Calculated properties

We ran DFT-LDA on Rh3Ni3Ru2Al8 (No. 123) (P4/mmm-type order, 67% pairs of dissimilar atoms) (remark: doubtful: it includes the strain energy of another functional's geometry) and found that its energy per atom referenced to the P4/mmm-ordered phase with 50% unlike pairs is 12.44 meV/atom.